Simulation summary

compound	symmetry	case	theory	remark	result
alpha-Al2O3	R-3c	interstitial C, in its lowest form at each charge	r²SCAN	not checked against measurements	lowest eigenvalue of the elastic dipole tensor in charge state 0 (positive for lattice expansion) 13.5 eV; intermediate principal elastic dipole component, charge 0 (sign convention: positive = expansive) 15.7 eV; largest principal value of the elastic dipole tensor in charge state 0 (positive for lattice expansion) 27.9 eV
baddeleyite-type HfO2	-	nearest-neighbor V_O–In_Hf pair, ground-state structure at each charge state q	DD-r2SCAN	the supercell may bias an open shell's anisotropy; not checked against measurements	lowest principal elastic dipole moment at charge +2 and E_F = E_v (positive sign: defect expands the lattice) 0.7 eV; elastic dipole P_mid (intermediate eigenvalue, positive for outward expansion of the crystal), charge +2, E_F = VBM 2.4 eV; highest elastic dipole principal value for the defect with charge +2, Fermi level at the top of the valence band (expansion positive) 6.9 eV
GaN	-	nearest-neighbor Cd_Ga–Cd_Ga pair, ground-state structure at each charge state q	HSE06	not checked against measurements	lowest eigenvalue of the elastic dipole tensor in charge state 0 (positive for lattice expansion) 18.6 eV; intermediate principal elastic dipole component, charge 0 (sign convention: positive = expansive) 19.0 eV; largest principal value of the elastic dipole tensor in charge state 0 (positive for lattice expansion) 24.9 eV
HfZrO4	Pc	W on Hf's site next to a vacancy of O, an ordered alloy, in its lowest form at each charge	r²SCAN	the spin is unsure; not checked against measurements	lowest principal elastic dipole moment at charge +2 and E_F = E_v (positive sign: defect expands the lattice) -12.7 eV; elastic dipole P_mid (intermediate eigenvalue, positive for outward expansion of the crystal), charge +2, E_F = VBM -9.5 eV; highest elastic dipole principal value for the defect with charge +2, Fermi level at the top of the valence band (expansion positive) 0.4 eV
monoclinic Ga2O3	-	nearest-neighbor Ga_i–Ca_Ga pair, ground-state structure at each charge state q	DD-r2SCAN	not checked against measurements	lowest principal elastic dipole moment at charge +2 and E_F = E_v (positive sign: defect expands the lattice) 14.7 eV; elastic dipole P_mid (intermediate eigenvalue, positive for outward expansion of the crystal), charge +2, E_F = VBM 19.0 eV; highest elastic dipole principal value for the defect with charge +2, Fermi level at the top of the valence band (expansion positive) 35.1 eV
Ge	-	Re_Ge center, ground-state structure at each charge state q	HSE06	-	lowest eigenvalue of the elastic dipole tensor in charge state 0 (positive for lattice expansion) -0.3 eV; intermediate principal elastic dipole component, charge 0 (sign convention: positive = expansive) -0.3 eV; largest principal value of the elastic dipole tensor in charge state 0 (positive for lattice expansion) 0.7 eV
MgO	-	nearest-neighbor H_i–Ga_Mg pair, ground-state structure at each charge state q	r²SCAN	not checked against measurements	lowest eigenvalue of the elastic dipole tensor in charge state 0 (positive for lattice expansion) 7.8 eV; intermediate principal elastic dipole component, charge 0 (sign convention: positive = expansive) 14.4 eV; largest principal value of the elastic dipole tensor in charge state 0 (positive for lattice expansion) 14.4 eV
diamond (C)	-	nearest-neighbor C_i–Si_C pair, ground-state structure at each charge state q	r²SCAN	-	lowest principal elastic dipole moment at charge +1 and E_F = E_v (positive sign: defect expands the lattice) 36.1 eV; elastic dipole P_mid (intermediate eigenvalue, positive for outward expansion of the crystal), charge +1, E_F = VBM 46.2 eV; highest elastic dipole principal value for the defect with charge +1, Fermi level at the top of the valence band (expansion positive) 82.3 eV